1. the gas-phase protolysis BBr3 + (CH3)2NNH2 → BBr2NHN(CH3)2 + HBr: transition-state theory with Eckart tunneling on ωB97M-V//ωB97X-D3(BJ) (remark: this method missed its lab check on rates; overstated, as the saddle lies below the reactants) base-10 logarithm of the limiting high-pressure rate constant k_∞ in cm³ molecule⁻¹ s⁻¹ at 100 °C -14.1, base-10 logarithm of the limiting high-pressure rate constant k_∞ in cm³ molecule⁻¹ s⁻¹ at 200 °C -14.4, base-10 logarithm of the limiting high-pressure rate constant k_∞ in cm³ molecule⁻¹ s⁻¹ at 300 °C -14.6, base-10 logarithm of the limiting high-pressure rate constant k_∞ in cm³ molecule⁻¹ s⁻¹ at 400 °C -14.7
2. gas-phase reaction of Zr(N(CH3)2)4 with atomic hydrogen to form Zr(CH3NCH2)(N(CH3)2)3 and H2: transition-state theory with Eckart tunneling on PW6B95-D3(BJ)//ωB97X-D3(BJ) (remark: not checked against measurements) base-10 logarithm of the limiting high-pressure rate constant k_∞ in cm³ molecule⁻¹ s⁻¹ at 100 °C -10.5, base-10 logarithm of the limiting high-pressure rate constant k_∞ in cm³ molecule⁻¹ s⁻¹ at 200 °C -10.4, base-10 logarithm of the limiting high-pressure rate constant k_∞ in cm³ molecule⁻¹ s⁻¹ at 300 °C -10.3, base-10 logarithm of the limiting high-pressure rate constant k_∞ in cm³ molecule⁻¹ s⁻¹ at 400 °C -10.2
3. gas-phase abstraction SiH(N(CH3)2)3 + H → SiH(N(CH2)(CH3))(N(CH3)2)2 + H2: transition-state theory with Eckart tunneling on PW6B95-D3(BJ)//ωB97X-D3(BJ) base-10 logarithm of the limiting high-pressure rate constant k_∞ in cm³ molecule⁻¹ s⁻¹ at 100 °C -10.9, base-10 logarithm of the limiting high-pressure rate constant k_∞ in cm³ molecule⁻¹ s⁻¹ at 200 °C -10.7, base-10 logarithm of the limiting high-pressure rate constant k_∞ in cm³ molecule⁻¹ s⁻¹ at 300 °C -10.6, base-10 logarithm of the limiting high-pressure rate constant k_∞ in cm³ molecule⁻¹ s⁻¹ at 400 °C -10.5
4. gas-phase silyl group transfer between NiCl2 and Si2Cl6 producing Ni(SiCl3)Cl and SiCl4: transition-state theory with Eckart tunneling on PW6B95-D3(BJ)//ωB97X-D3(BJ) (remark: not checked against measurements; needs a change of spin, so may be far slower) triplet-channel log₁₀[k_∞(100 °C)/(cm³ molecule⁻¹ s⁻¹)] -22.5, triplet-channel log₁₀[k_∞(200 °C)/(cm³ molecule⁻¹ s⁻¹)] -20.7, triplet-channel log₁₀[k_∞(300 °C)/(cm³ molecule⁻¹ s⁻¹)] -19.5, triplet-channel log₁₀[k_∞(400 °C)/(cm³ molecule⁻¹ s⁻¹)] -18.6
5. the gas-phase protolysis SiF(CH3)3 + HF → SiF2(CH3)2 + CH4: transition-state theory with Eckart tunneling on CCSD(T)//ωB97X-D3(BJ) (remark: the same calculation in ωB97M-V missed its lab check on rates) base-10 logarithm of the limiting high-pressure rate constant k_∞ in cm³ molecule⁻¹ s⁻¹ at 100 °C -32.6, base-10 logarithm of the limiting high-pressure rate constant k_∞ in cm³ molecule⁻¹ s⁻¹ at 200 °C -28.6, base-10 logarithm of the limiting high-pressure rate constant k_∞ in cm³ molecule⁻¹ s⁻¹ at 300 °C -25.9, base-10 logarithm of the limiting high-pressure rate constant k_∞ in cm³ molecule⁻¹ s⁻¹ at 400 °C -24.0
6. the gas-phase abstraction Mo(N(CH3)2)4 + CH3 → Mo(CH3NCH2)(N(CH3)2)3 + CH4: transition-state theory with Eckart tunneling on r2SCAN-D4//ωB97X-D3(BJ) (remark: not checked against measurements; overstated, as the saddle lies below the reactants) base-10 logarithm of the limiting high-pressure rate constant k_∞ in cm³ molecule⁻¹ s⁻¹ at 100 °C -11.1, base-10 logarithm of the limiting high-pressure rate constant k_∞ in cm³ molecule⁻¹ s⁻¹ at 200 °C -11.7, base-10 logarithm of the limiting high-pressure rate constant k_∞ in cm³ molecule⁻¹ s⁻¹ at 300 °C -12.1, base-10 logarithm of the limiting high-pressure rate constant k_∞ in cm³ molecule⁻¹ s⁻¹ at 400 °C -12.3
7. gas-phase formation of WH2(CH3)4 and AlH2(CH3) from WH(CH3)5 and AlH3 via ligand exchange: transition-state theory with Eckart tunneling on ωB97M-V//ωB97X-D3(BJ) (remark: not checked against measurements; in ωB97M-V at 300 °C it's limited by collisions, so only an upper bound; overstated, as the saddle lies below the reactants; the pair may be trapped as a complex) base-10 logarithm of the limiting high-pressure rate constant k_∞ in cm³ molecule⁻¹ s⁻¹ at 100 °C -9.4, base-10 logarithm of the limiting high-pressure rate constant k_∞ in cm³ molecule⁻¹ s⁻¹ at 200 °C -9.3, base-10 logarithm of the limiting high-pressure rate constant k_∞ in cm³ molecule⁻¹ s⁻¹ at 300 °C -9.3, base-10 logarithm of the limiting high-pressure rate constant k_∞ in cm³ molecule⁻¹ s⁻¹ at 400 °C -9.2
8. gas-phase ligand exchange via proton transfer TaBr5 + CH3CH(CH3)OH → Ta(CH3CH(CH3)O)Br4 + HBr: transition-state theory with Eckart tunneling on r2SCAN-D4//ωB97X-D3(BJ) (remark: the same calculation in ωB97M-V missed its lab check on rates; overstated, as the saddle lies below the reactants) base-10 logarithm of the limiting high-pressure rate constant k_∞ in cm³ molecule⁻¹ s⁻¹ at 100 °C -12.4, base-10 logarithm of the limiting high-pressure rate constant k_∞ in cm³ molecule⁻¹ s⁻¹ at 200 °C -13.1, base-10 logarithm of the limiting high-pressure rate constant k_∞ in cm³ molecule⁻¹ s⁻¹ at 300 °C -13.5, base-10 logarithm of the limiting high-pressure rate constant k_∞ in cm³ molecule⁻¹ s⁻¹ at 400 °C -13.7
9. gas-phase oxidative addition WCp2 + SiH4 → WH(SiH3)Cp2: transition-state theory with Eckart tunneling on r2SCAN-D4//ωB97X-D3(BJ) (remark: the same calculation in ωB97M-V missed its lab check on rates; spin-contaminated; needs a change of spin, so may be far slower; another path, which needs no crossing of spins, may set the rate; may be far slower at low pressure; strong spin-orbit coupling is left out) log10 k (k in cm³ molecule⁻¹ s⁻¹, 100 °C, singlet path, high-pressure limit) -16.9, log10 k (k in cm³ molecule⁻¹ s⁻¹, 200 °C, singlet path, high-pressure limit) -15.9, log10 k (k in cm³ molecule⁻¹ s⁻¹, 300 °C, singlet path, high-pressure limit) -15.3, log10 k (k in cm³ molecule⁻¹ s⁻¹, 400 °C, singlet path, high-pressure limit) -14.8
10. gas-phase protolysis SiH(N(CH3)2)3 + HCl → SiCl(N(CH3)2)3 + H2: transition-state theory with Eckart tunneling on ωB97M-V//ωB97X-D3(BJ) (remark: this method missed its lab check on rates) base-10 logarithm of the limiting high-pressure rate constant k_∞ in cm³ molecule⁻¹ s⁻¹ at 100 °C -29.1, base-10 logarithm of the limiting high-pressure rate constant k_∞ in cm³ molecule⁻¹ s⁻¹ at 200 °C -25.7, base-10 logarithm of the limiting high-pressure rate constant k_∞ in cm³ molecule⁻¹ s⁻¹ at 300 °C -23.5, base-10 logarithm of the limiting high-pressure rate constant k_∞ in cm³ molecule⁻¹ s⁻¹ at 400 °C -21.8
11. reaction of RhF6 with CH3CH2OH to form Rh(CH3CH2O)F5 and HF in the gas phase: transition-state theory with Eckart tunneling on PW6B95-D3(BJ)//ωB97X-D3(BJ) (remark: the same calculation in ωB97M-V missed its lab check on rates; in ωB97M-V at 300 °C it's limited by collisions, so only an upper bound; needs a change of spin, so may be far slower; overstated, as the saddle lies below the reactants) decadic logarithm of the limiting high-pressure rate constant k_∞ in cm³ molecule⁻¹ s⁻¹ at 100 °C on the quartet potential energy surface -9.4, decadic logarithm of the limiting high-pressure rate constant k_∞ in cm³ molecule⁻¹ s⁻¹ at 200 °C on the quartet potential energy surface -9.4, decadic logarithm of the limiting high-pressure rate constant k_∞ in cm³ molecule⁻¹ s⁻¹ at 300 °C on the quartet potential energy surface -9.4, decadic logarithm of the limiting high-pressure rate constant k_∞ in cm³ molecule⁻¹ s⁻¹ at 400 °C on the quartet potential energy surface -9.4
12. reaction of BCl3 with CH3CH2OH to form BCl2OCH2CH3 and HCl in the gas phase: transition-state theory with Eckart tunneling on ωB97M-V//ωB97X-D3(BJ) (remark: this method missed its lab check on rates) base-10 logarithm of the limiting high-pressure rate constant k_∞ in cm³ molecule⁻¹ s⁻¹ at 100 °C -16.7, base-10 logarithm of the limiting high-pressure rate constant k_∞ in cm³ molecule⁻¹ s⁻¹ at 200 °C -16.3, base-10 logarithm of the limiting high-pressure rate constant k_∞ in cm³ molecule⁻¹ s⁻¹ at 300 °C -15.9, base-10 logarithm of the limiting high-pressure rate constant k_∞ in cm³ molecule⁻¹ s⁻¹ at 400 °C -15.6
13. gas-phase abstraction Pt(CH3)3Cp + CH3 → Pt(CH2)(CH3)2Cp + CH4: transition-state theory with Eckart tunneling on r2SCAN-D4//ωB97X-D3(BJ) (remark: not checked against measurements) base-10 logarithm of the limiting high-pressure rate constant k_∞ in cm³ molecule⁻¹ s⁻¹ at 100 °C -17.1, base-10 logarithm of the limiting high-pressure rate constant k_∞ in cm³ molecule⁻¹ s⁻¹ at 200 °C -16.4, base-10 logarithm of the limiting high-pressure rate constant k_∞ in cm³ molecule⁻¹ s⁻¹ at 300 °C -15.9, base-10 logarithm of the limiting high-pressure rate constant k_∞ in cm³ molecule⁻¹ s⁻¹ at 400 °C -15.5
14. reaction of HfI4 with CH3CH2OH to form Hf(CH3CH2O)I3 and HI in the gas phase: transition-state theory with Eckart tunneling on PBE0-D3(BJ)//ωB97X-D3(BJ) (remark: the same calculation in ωB97M-V missed its lab check on rates) base-10 logarithm of the limiting high-pressure rate constant k_∞ in cm³ molecule⁻¹ s⁻¹ at 100 °C -14.0, base-10 logarithm of the limiting high-pressure rate constant k_∞ in cm³ molecule⁻¹ s⁻¹ at 200 °C -14.0, base-10 logarithm of the limiting high-pressure rate constant k_∞ in cm³ molecule⁻¹ s⁻¹ at 300 °C -14.0, base-10 logarithm of the limiting high-pressure rate constant k_∞ in cm³ molecule⁻¹ s⁻¹ at 400 °C -14.0
15. gas-phase reaction of MoOCl3 with HN(CH3)2 giving MoO(N(CH3)2)Cl2 and HCl: transition-state theory with Eckart tunneling on ωB97M-V//ωB97X-D3(BJ) (remark: this method missed its lab check on rates; the pair may be trapped as a complex) base-10 logarithm of the limiting high-pressure rate constant k_∞ in cm³ molecule⁻¹ s⁻¹ at 100 °C -17.6, base-10 logarithm of the limiting high-pressure rate constant k_∞ in cm³ molecule⁻¹ s⁻¹ at 200 °C -17.1, base-10 logarithm of the limiting high-pressure rate constant k_∞ in cm³ molecule⁻¹ s⁻¹ at 300 °C -16.7, base-10 logarithm of the limiting high-pressure rate constant k_∞ in cm³ molecule⁻¹ s⁻¹ at 400 °C -16.4
16. reaction of WCl5 with HBr to form WBrCl4 and HCl in the gas phase: transition-state theory with Eckart tunneling on ωB97M-V//ωB97X-D3(BJ) (remark: this method missed its lab check on rates; strong spin-orbit coupling is left out) base-10 logarithm of the limiting high-pressure rate constant k_∞ in cm³ molecule⁻¹ s⁻¹ at 100 °C -15.6, base-10 logarithm of the limiting high-pressure rate constant k_∞ in cm³ molecule⁻¹ s⁻¹ at 200 °C -15.0, base-10 logarithm of the limiting high-pressure rate constant k_∞ in cm³ molecule⁻¹ s⁻¹ at 300 °C -14.6, base-10 logarithm of the limiting high-pressure rate constant k_∞ in cm³ molecule⁻¹ s⁻¹ at 400 °C -14.3
17. reaction of Si(NH2)3(OCH3) with NH3 to form Si(NH2)4 and CH3OH in the gas phase: transition-state theory with Eckart tunneling on PBE0-D3(BJ)//ωB97X-D3(BJ) (remark: the same calculation in ωB97M-V missed its lab check on rates) base-10 logarithm of the limiting high-pressure rate constant k_∞ in cm³ molecule⁻¹ s⁻¹ at 100 °C -29.2, base-10 logarithm of the limiting high-pressure rate constant k_∞ in cm³ molecule⁻¹ s⁻¹ at 200 °C -26.1, base-10 logarithm of the limiting high-pressure rate constant k_∞ in cm³ molecule⁻¹ s⁻¹ at 300 °C -24.0, base-10 logarithm of the limiting high-pressure rate constant k_∞ in cm³ molecule⁻¹ s⁻¹ at 400 °C -22.5
18. gas-phase protolysis NbH3Cp2 + N2H4 → NbH3(NH2NH)Cp + CpH: transition-state theory with Eckart tunneling on r2SCAN-D4//ωB97X-D3(BJ) (remark: the same calculation in ωB97M-V missed its lab check on rates) base-10 logarithm of the limiting high-pressure rate constant k_∞ in cm³ molecule⁻¹ s⁻¹ at 100 °C -29.0, base-10 logarithm of the limiting high-pressure rate constant k_∞ in cm³ molecule⁻¹ s⁻¹ at 200 °C -25.9, base-10 logarithm of the limiting high-pressure rate constant k_∞ in cm³ molecule⁻¹ s⁻¹ at 300 °C -23.9, base-10 logarithm of the limiting high-pressure rate constant k_∞ in cm³ molecule⁻¹ s⁻¹ at 400 °C -22.4
19. gas-phase protolysis TaH2Cp2(OH) + H2O → TaHCp2(OH)2 + H2: transition-state theory with Eckart tunneling on PBE0-D3(BJ)//ωB97X-D3(BJ) (remark: the same calculation in ωB97M-V missed its lab check on rates; part of the path wasn't followed, so the barrier may be higher) base-10 logarithm of the limiting high-pressure rate constant k_∞ in cm³ molecule⁻¹ s⁻¹ at 100 °C -26.0, base-10 logarithm of the limiting high-pressure rate constant k_∞ in cm³ molecule⁻¹ s⁻¹ at 200 °C -23.4, base-10 logarithm of the limiting high-pressure rate constant k_∞ in cm³ molecule⁻¹ s⁻¹ at 300 °C -21.6, base-10 logarithm of the limiting high-pressure rate constant k_∞ in cm³ molecule⁻¹ s⁻¹ at 400 °C -20.3
20. gas-phase ligand exchange Ni(CH2CHCH2)Cp + Al(C2H5)3 → Ni(C2H5)Cp + Al(CH2CHCH2)(C2H5)2: transition-state theory with Eckart tunneling on r2SCAN-D4//ωB97X-D3(BJ) (remark: not checked against measurements; spin-contaminated; another path may be far faster) base-10 logarithm of the limiting high-pressure rate constant k_∞ in cm³ molecule⁻¹ s⁻¹ at 100 °C -29.1, base-10 logarithm of the limiting high-pressure rate constant k_∞ in cm³ molecule⁻¹ s⁻¹ at 200 °C -26.3, base-10 logarithm of the limiting high-pressure rate constant k_∞ in cm³ molecule⁻¹ s⁻¹ at 300 °C -24.4, base-10 logarithm of the limiting high-pressure rate constant k_∞ in cm³ molecule⁻¹ s⁻¹ at 400 °C -23.1
21. gas-phase formation of WH2F4 and BH2F from WHF5 and BH3 via ligand exchange: transition-state theory with Eckart tunneling on PBE0-D3(BJ)//ωB97X-D3(BJ) (ωB97X-V for some structures) (remark: not checked against measurements; overstated, as the saddle lies below the reactants) base-10 logarithm of the limiting high-pressure rate constant k_∞ in cm³ molecule⁻¹ s⁻¹ at 100 °C -9.2, base-10 logarithm of the limiting high-pressure rate constant k_∞ in cm³ molecule⁻¹ s⁻¹ at 200 °C -9.2, base-10 logarithm of the limiting high-pressure rate constant k_∞ in cm³ molecule⁻¹ s⁻¹ at 300 °C -9.3, base-10 logarithm of the limiting high-pressure rate constant k_∞ in cm³ molecule⁻¹ s⁻¹ at 400 °C -9.7
22. gas-phase reaction of WCl6 with Al(N(CH3)2)3 giving W(N(CH3)2)Cl5 and Al(N(CH3)2)2Cl by ligand exchange: transition-state theory with Eckart tunneling on r2SCAN-D4//ωB97X-D3(BJ) (ωB97X-V for some structures) (remark: not checked against measurements) base-10 logarithm of the limiting high-pressure rate constant k_∞ in cm³ molecule⁻¹ s⁻¹ at 100 °C -13.6, base-10 logarithm of the limiting high-pressure rate constant k_∞ in cm³ molecule⁻¹ s⁻¹ at 200 °C -14.2, base-10 logarithm of the limiting high-pressure rate constant k_∞ in cm³ molecule⁻¹ s⁻¹ at 300 °C -14.5, base-10 logarithm of the limiting high-pressure rate constant k_∞ in cm³ molecule⁻¹ s⁻¹ at 400 °C -14.7
23. the gas-phase protolysis RuCp2 + HBr → RuCpBr + CpH: transition-state theory with Eckart tunneling on ωB97M-V//ωB97X-D3(BJ) (remark: this method missed its lab check on rates) base-10 logarithm of the limiting high-pressure rate constant k_∞ in cm³ molecule⁻¹ s⁻¹ at 100 °C -32.0, base-10 logarithm of the limiting high-pressure rate constant k_∞ in cm³ molecule⁻¹ s⁻¹ at 200 °C -27.8, base-10 logarithm of the limiting high-pressure rate constant k_∞ in cm³ molecule⁻¹ s⁻¹ at 300 °C -25.1, base-10 logarithm of the limiting high-pressure rate constant k_∞ in cm³ molecule⁻¹ s⁻¹ at 400 °C -23.2
24. the gas-phase ligand exchange MoO2F2 + SiH2I2 → MoO2FI + SiH2FI: transition-state theory with Eckart tunneling on r2SCAN-D4//ωB97X-D3(BJ) (remark: not checked against measurements) base-10 logarithm of the limiting high-pressure rate constant k_∞ in cm³ molecule⁻¹ s⁻¹ at 100 °C -21.1, base-10 logarithm of the limiting high-pressure rate constant k_∞ in cm³ molecule⁻¹ s⁻¹ at 200 °C -19.9, base-10 logarithm of the limiting high-pressure rate constant k_∞ in cm³ molecule⁻¹ s⁻¹ at 300 °C -19.0, base-10 logarithm of the limiting high-pressure rate constant k_∞ in cm³ molecule⁻¹ s⁻¹ at 400 °C -18.4
25. gas-phase protolysis Pt(CH3)2(cod) + HBr → Pt(CH3)(cod)Br + CH4, cod: 1,5-cyclooctadiene: transition-state theory with Eckart tunneling on r2SCAN-D4//ωB97X-D3(BJ) (remark: the same calculation in ωB97M-V missed its lab check on rates) base-10 logarithm of the limiting high-pressure rate constant k_∞ in cm³ molecule⁻¹ s⁻¹ at 100 °C -15.8, base-10 logarithm of the limiting high-pressure rate constant k_∞ in cm³ molecule⁻¹ s⁻¹ at 200 °C -15.4, base-10 logarithm of the limiting high-pressure rate constant k_∞ in cm³ molecule⁻¹ s⁻¹ at 300 °C -15.1, base-10 logarithm of the limiting high-pressure rate constant k_∞ in cm³ molecule⁻¹ s⁻¹ at 400 °C -14.9
26. reaction of gaseous SiH(N(CH3)2)3 with SiH2Cl2 to give SiCl(N(CH3)2)3 and SiH3Cl: transition-state theory with Eckart tunneling on r2SCAN-D4//ωB97X-D3(BJ) (remark: not checked against measurements; part of the path wasn't followed, so the barrier may be higher) base-10 logarithm of the limiting high-pressure rate constant k_∞ in cm³ molecule⁻¹ s⁻¹ at 100 °C -32.3, base-10 logarithm of the limiting high-pressure rate constant k_∞ in cm³ molecule⁻¹ s⁻¹ at 200 °C -28.8, base-10 logarithm of the limiting high-pressure rate constant k_∞ in cm³ molecule⁻¹ s⁻¹ at 300 °C -26.4, base-10 logarithm of the limiting high-pressure rate constant k_∞ in cm³ molecule⁻¹ s⁻¹ at 400 °C -24.7
27. the gas-phase ligand exchange Ir(EtCp)(CO)2 + AlH3 → IrH(CO)2 + AlH2(EtCp): transition-state theory with Eckart tunneling on PW6B95-D3(BJ)//ωB97X-D3(BJ) (remark: not checked against measurements; in ωB97M-V at 300 °C it's limited by the products' separation, so only an upper bound; one step's saddle wasn't found in DFT) base-10 logarithm of the limiting high-pressure rate constant k_∞ in cm³ molecule⁻¹ s⁻¹ at 100 °C -21.6, base-10 logarithm of the limiting high-pressure rate constant k_∞ in cm³ molecule⁻¹ s⁻¹ at 200 °C -18.4, base-10 logarithm of the limiting high-pressure rate constant k_∞ in cm³ molecule⁻¹ s⁻¹ at 300 °C -16.7, base-10 logarithm of the limiting high-pressure rate constant k_∞ in cm³ molecule⁻¹ s⁻¹ at 400 °C -16.1
28. gas-phase activation of H2O by Ir(Me-amd)(CO) to give the oxidative addition product IrH(Me-amd)(OH)(CO), Me-amd: N,N'-dimethylacetamidinate: transition-state theory with Eckart tunneling on PBE0-D3(BJ)//ωB97X-D3(BJ) (remark: the same calculation in ωB97M-V missed its lab check on rates; overstated, as the saddle lies below the reactants; may be far slower at low pressure) base-10 logarithm of the limiting high-pressure rate constant k_∞ in cm³ molecule⁻¹ s⁻¹ at 100 °C -9.4, base-10 logarithm of the limiting high-pressure rate constant k_∞ in cm³ molecule⁻¹ s⁻¹ at 200 °C -9.9, base-10 logarithm of the limiting high-pressure rate constant k_∞ in cm³ molecule⁻¹ s⁻¹ at 300 °C -10.5, base-10 logarithm of the limiting high-pressure rate constant k_∞ in cm³ molecule⁻¹ s⁻¹ at 400 °C -10.9
29. gas-phase formation of WH(CH3)5 and AlH2(CH3) from W(CH3)6 and AlH3 via ligand exchange: transition-state theory with Eckart tunneling on PW6B95-D3(BJ)//ωB97X-D3(BJ) (ωB97X-V for some structures) (remark: not checked against measurements; overstated, as the saddle lies below the reactants) base-10 logarithm of the limiting high-pressure rate constant k_∞ in cm³ molecule⁻¹ s⁻¹ at 100 °C -10.7, base-10 logarithm of the limiting high-pressure rate constant k_∞ in cm³ molecule⁻¹ s⁻¹ at 200 °C -11.3, base-10 logarithm of the limiting high-pressure rate constant k_∞ in cm³ molecule⁻¹ s⁻¹ at 300 °C -11.6, base-10 logarithm of the limiting high-pressure rate constant k_∞ in cm³ molecule⁻¹ s⁻¹ at 400 °C -11.8
30. gas-phase reaction HN(CH3)2 + SiCl(OSiH3)3 → HCl + Si(OSiH3)3(N(CH3)2), second reactant: a molecular model of a chloride; surface modeled: silica: transition-state theory with Eckart tunneling on r2SCAN-D4//ωB97X-D3(BJ) (remark: not checked against measurements; overstated, as the saddle lies below the reactants) base-10 logarithm of the limiting high-pressure rate constant k_∞ in cm³ molecule⁻¹ s⁻¹ at 100 °C -18.1, base-10 logarithm of the limiting high-pressure rate constant k_∞ in cm³ molecule⁻¹ s⁻¹ at 200 °C -17.7, base-10 logarithm of the limiting high-pressure rate constant k_∞ in cm³ molecule⁻¹ s⁻¹ at 300 °C -17.4, base-10 logarithm of the limiting high-pressure rate constant k_∞ in cm³ molecule⁻¹ s⁻¹ at 400 °C -17.2
31. gas-phase ligand exchange Mo((CH3)3CN)2Cl2 + Si2H6 → MoH((CH3)3CN)2Cl + SiH3SiH2Cl: transition-state theory with Eckart tunneling on ωB97M-V//ωB97X-D3(BJ) (remark: not checked against measurements) base-10 logarithm of the limiting high-pressure rate constant k_∞ in cm³ molecule⁻¹ s⁻¹ at 100 °C -26.8, base-10 logarithm of the limiting high-pressure rate constant k_∞ in cm³ molecule⁻¹ s⁻¹ at 200 °C -24.4, base-10 logarithm of the limiting high-pressure rate constant k_∞ in cm³ molecule⁻¹ s⁻¹ at 300 °C -22.8, base-10 logarithm of the limiting high-pressure rate constant k_∞ in cm³ molecule⁻¹ s⁻¹ at 400 °C -21.6
32. Si(CH3)4 + SiHCl → CH3SiHClSi(CH3)2CH3 (insertion, gas phase): transition-state theory with Eckart tunneling on PBE0-D3(BJ)//ωB97X-D3(BJ) (remark: the same calculation in ωB97M-V missed its lab check on rates; may be far slower at low pressure) base-10 logarithm of the limiting high-pressure rate constant k_∞ in cm³ molecule⁻¹ s⁻¹ at 100 °C -21.3, base-10 logarithm of the limiting high-pressure rate constant k_∞ in cm³ molecule⁻¹ s⁻¹ at 200 °C -19.9, base-10 logarithm of the limiting high-pressure rate constant k_∞ in cm³ molecule⁻¹ s⁻¹ at 300 °C -18.9, base-10 logarithm of the limiting high-pressure rate constant k_∞ in cm³ molecule⁻¹ s⁻¹ at 400 °C -18.2